## Nd4Ge3S12 (No. 161)
r2SCAN shifted to the HSE06 gap results
long-wavelength limit of the optical refractive index n∞: 2.54
ion-clamped dielectric constant: 6.45
refractive index at 589 nm: 2.69
birefringence Δn at long wavelengths: 0.011
birefringence Δn at 589 nm: 0.010
Vd: 13

## Y3RhIr2ZnSn2 (No. 38)
r²SCAN results
formation energy: -0.84 eV atom⁻¹

## ordered MgBr0.5Cl1.5 (No. 166)
r2SCAN+rVV10 results
bromine 4p occupation number per atom: 5.7
normalized first moment of the occupied Br 4p projected density of states about the VBM: -0.98 eV
chlorine 3p occupation number per atom: 5.7
normalized first moment of the occupied Cl 3p projected density of states about the VBM: -1.78 eV

## Nb5Ru6Pd (No. 71)
r²SCAN results
volume per atom: 15.6 Å^3/atom

## Ca3PdBi3 (No. 12)
r2SCAN+rVV10 results
principal component of the electric field gradient at the palladium site: 3.87 ×10²¹ V/m²
palladium electric field gradient (EFG) asymmetry parameter: 0.50
Pd quadrupolar coupling magnitude: 61.7 MHz
maximum palladium nuclear quadrupole resonance (NQR) frequency: 17.7 MHz

## Y6CoSb2 (No. 189)
r2SCAN+rVV10 results
yttrium 4d occupation number per atom: 2.1
band center ε_4d − EF of occupied Y states: -1.67 eV
cobalt 3d occupation number per atom: 7.9
band center ε_3d − EF of occupied Co states: -1.76 eV
antimony 5s occupation number per atom: 1.5
band center ε_5s − EF of occupied Sb states: -9.84 eV

## MoPd4Pt3 (No. 59)
r²SCAN results
reflectivity for light of wavelength 450 nm: 72 %
reflectivity for light of wavelength 550 nm: 74 %
reflectivity for light of wavelength 633 nm: 75 %
reflectivity for light of wavelength 650 nm: 75 %

## GdCBr (C2/m)
r2SCAN+rVV10 results
remark: metallic, and in good metals electrons carry most of the heat
K/μ: 1.96
P-wave velocity VP: 2.99 km s⁻¹
transverse elastic wave velocity vt: 1.65 km s⁻¹
vm: 1.84 km s⁻¹
Debye temperature (ΘD): 195 K
κL,min: 0.44 W/m-K

## Ni3Zn (No. 65)
r²SCAN results
principal component of the electric field gradient at the zinc site: 2.27 ×10²¹ V/m²
zinc electric field gradient (EFG) asymmetry parameter: 0.37
Zn quadrupolar coupling magnitude: 6.68 MHz
maximum zinc nuclear quadrupole resonance (NQR) frequency: 1.96 MHz

## Y2ZnSnGe (Pmmn)
r²SCAN results
principal component of the electric field gradient at the tin site: 3.40 ×10²¹ V/m²
tin electric field gradient (EFG) asymmetry parameter: 0.85
principal component of the electric field gradient at the germanium site: 4.60 ×10²¹ V/m²
germanium electric field gradient (EFG) asymmetry parameter: 0.32
Ge quadrupolar coupling magnitude: 21.8 MHz
maximum germanium nuclear quadrupole resonance (NQR) frequency: 3.60 MHz

## FePd2 (No. 71)
r²SCAN results
abs. cross section per particle volume (small sphere in water, 400–700 nm): 12 μm²/μm³
abs. cross section per particle volume (small sphere in water, 700–1350 nm): 4.5 μm²/μm³

## SrGdO(BO3) (No. 62)
r²SCAN results
CBM effective mass: 0.59 m_0